Computed values

Task: estimate the r2SCAN+rVV10 result for Rb3AuBi2 (C2/c).
Answer: field gradient Vzz (Au) -49.1 ×10²¹ V/m², field gradient's asymmetry (Au) 0.24, quadrupole coupling size (Au) 650 MHz and highest NQR line (Au) 328 MHz

Q: What does r2SCAN give for Ca2AuGe (P4/mmm)?
A: The field gradient Vzz (Au) is -4.23 ×10²¹ V/m² and the field gradient's asymmetry (Au) is 0.00.